* α-MnNaO2 [C2/m]: r2SCAN+U and HSE06 centre of the most intense infrared absorption band 479 cm-1, band strength A of the most intense IR absorption 1290 km/mol, summed IR intensity ΣI_IR 2244 km/mol, highest polar longitudinal optical phonon frequency 729 cm-1